Calculated properties

Task: estimate the SG4 result for AgPdYMg (space group F-43m).
Answer: density of electronic states g(E) within roughly 0.2 eV on either side of the Fermi level 0.633 states/eV per atom, mean carrier speed at the Fermi energy 6.053 10⁵ m/s, Drude ħω_p (rms average over x, y and z) 6.017 eV and (ρλ)_avg over directions 9.351 10⁻¹⁶ Ω m²

Q: What does BLYP give for In2Cu2Sr (space group I4/mmm)?
A: The ΔHf is -0.21 eV atom⁻¹.

Task: estimate the BEEF-vdW result for Ni5Ta (space group P-62m) (remark: without LO-TO splitting).
Answer: highest optical phonon frequency at Γ 279 cm^-1

Task: estimate the BEEF-vdW result for ordered Sc2P0.5As0.5Bi (space group P2/m).
Answer: ΔHf -0.98 eV atom⁻¹

Q: What does PBEsol give for ordered Zn0.2Hg0.8S0.2Se0.2Te0.6 (space group Cm) (in the CdHg4SSeTe3 lattice) (remark: without LO-TO splitting)?
A: The highest optical phonon frequency at Γ is 222 cm^-1.

Task: estimate the r²SCAN+SOC result for In2AgSr (space group R3m).
Answer: cell volume per atom 28.7 Å^3/atom

Q: What does r²SCAN give for ordered In0.6Al0.4As0.6P0.4 (space group Cm)?
A: The cell volume per atom is 25.0 Å^3/atom.

Task: estimate the mTASK result for strontium peroxide (space group C2/c) (biaxial ε∥ = -1.5%, (001) plane).
Answer: calculated VBM–CBM gap 4.81 eV

Task: estimate the evGW@r²SCAN result for cubic cadmium sulfide (space group F-43m).
Answer: calculated VBM–CBM gap 2.49 eV
When it is measured, the band gap is 2.4 eV (sphalerite).

Q: What does PBEsol give for CdCaSrAsSb (space group Cmc21) (uniaxial [100] strain of +2%)?
A: The strain-induced change in total energy is 2.568 meV atom⁻¹ and the σ (uniaxial, tension positive) is 1.443 GPa.

Task: estimate the PET-OMat-S (machine-learned potential) result for PtLa2S (space group R-3m).
Answer: min. optical phonon freq. at Γ (imag. as negative) 61.41 cm^-1

Task: estimate the r²SCAN result for PdNiV4 (space group Cmmm) (biaxial ε∥ = +3%, (001) plane).
Answer: maximum distance from V to its first-shell neighbors 2.942 Å and out-of-plane strain normal to (001) -4.173 %

Q: What does LDA give for Ta2Ba2Se2OF2 (space group I4/mmm)?
A: The cell volume per atom is 18.4 Å^3/atom.

Task: estimate the rev-vdW-DF2 result for AlNi2Y (space group P63/mmc).
Answer: ΔHf -0.61 eV atom⁻¹

Task: estimate the PBEsol result for ordered RhCd0.5Hg1.5 (space group Cmmm) (uniaxial ε_[010] = +3%, ε⊥ = 0) (remark: without LO-TO splitting).
Answer: highest optical phonon frequency at Γ 158 cm^-1

Q: What does rVV10 give for ZnCuCa2 (space group R3m)?
A: The min. optical phonon freq. at Γ (imag. as negative) is 96.54 cm^-1.

Q: What does PBEsol give for Mg6Ti2NbPb3 (space group C2/m)?
A: The cell volume per atom is 20.1 Å^3/atom.

Q: What does HSE06 give for La4Sc2O9 (space group P-3m1) (on the lattice of La4Y2O9)?
A: The calculated minimum direct band gap is 4.599 eV.

Q: What does r²SCAN give for Sn2GeSi9 (space group P3m1)?
A: The lattice parameter a is 3.967 Å, the lattice parameter c is 19.81 Å, the density ρ is 3.462 g/cm^3, the mean nearest-neighbor separation is 2.407 Å, the minimum first-shell distance around Sn is 2.511 Å and the maximum distance from Sn to its first-shell neighbors is 2.602 Å.

Q: What does BLYP give for Al4Co5MnFe2 (space group I4/mmm) (remark: doubtful: it includes the strain energy of another functional's geometry)?
A: The energy of mixing ΔE_mix (reference states: FeCo3Al2 and FeMn3Al2, both in space group P4/mmm) is 32.54 meV atom⁻¹.

Q: What does SG4 give for TaAu (space group Cmme)?
A: The cell volume per atom is 17.2 Å^3/atom.

Task: estimate the r²SCAN result for AlTiC2 (space group P4/mmm) (in the HfAlC2 lattice).
Answer: density of electronic states g(E) within roughly 0.2 eV on either side of the Fermi level 0.555 states/eV per atom, mean carrier speed at the Fermi energy 4.307 10⁵ m/s, Drude ħω_p (rms average over x, y and z) 5.235 eV, ħω_p,ab 5.038 eV, ωp ∥ c 5.608 eV and (ρλ)_avg over directions 8.548 10⁻¹⁶ Ω m²

Q: What does QSGW give for alpha-SnS (space group Pnma) (-3% biaxial strain in the (001) plane)?
A: The calculated VBM–CBM gap is 1.28 eV.
Experimentally, unstrained SnS (orthorhombic, Pnma) has a band gap of 1.1 eV (approximate).

Task: estimate the r²SCAN+rVV10 result for Sn3TiS2Se3 (space group P3m1).
Answer: cell volume per atom 25.1 Å^3/atom

Task: estimate the r²SCAN result for InLuB2O6 (space group R-3).
Answer: min. optical phonon freq. at Γ (imag. as negative) 129.6 cm^-1, κl,avg (300 K) 10.81 W/(m·K), lattice thermal conductivity κ⊥ (normal to c) at 300 K 11.09 W/(m·K), lattice thermal conductivity in the c direction at 300 K 10.24 W/(m·K) and average κL at 300 K (isotopically pure) 10.93 W/(m·K)

Q: What does PBEsol give for CuNi2Hf (space group P4/mmm)?
A: The density of electronic states g(E) within roughly 0.2 eV on either side of the Fermi level is 0.308 states/eV per atom, the mean carrier speed at the Fermi energy is 5.489 10⁵ m/s, the polycrystalline shear modulus in the Voigt-Reuss-Hill approximation is 78.48 GPa, the Young's modulus (Voigt–Reuss–Hill average) is 205.3 GPa, the elastic stiffness coefficient c11 is 247.2 GPa and the elastic stiffness coefficient c12 is 163.1 GPa.

Q: What does r²SCAN give for InNaTl2F6 (space group I4/m)?
A: The electron effective mass is 0.54 m_e.

Q: What does PBEsol give for Ti6AuAs2 (space group P-62m)?
A: The bulk resistivity at room temperature is 47.0 μΩ·cm.

Q: What does AM05 give for TiNbMoPt (space group F-43m)?
A: The cell volume per atom is 15.7 Å^3/atom.

Task: estimate the TASK result for Sn6SiO8 (space group F-43m) (remark: doubtful).
Answer: hole effective mass (harmonic mean over directions) 1.585 m_e

Task: estimate the HSE06 result for moncheite (platinum ditelluride) (shear strain of +2.25% between the [1-100] and [11-20] directions).
Answer: density of electronic states g(E) within roughly 0.2 eV on either side of the Fermi level 0.310 states/eV per atom, mean carrier speed at the Fermi energy 5.410 10⁵ m/s, strain-induced change in total energy 2.249 meV atom⁻¹ and shearing stress 1.271 GPa

Task: estimate the LDA result for Al4GaN2As3 (space group R3m) (biaxial ε∥ = +1.5%, (0001) plane).
Answer: cell volume per atom 17.4 Å^3/atom